{"formula": "adsorbed NH2NH on Ru(0001) with preadsorbed O at 9.8 atoms/nm²", "case": "1.02 nm² surface supercell", "xc": "optB88-vdW//rev-vdW-DF2", "remark": "the same calculation in rev-vdW-DF2 missed its lab check on clean surfaces", "E_f (vs. NH3(g), H2(g)) [eV]": 0.14, "coverage-induced change in adsorption energy from the clean surface (positive if weaker) [eV]": 0.06}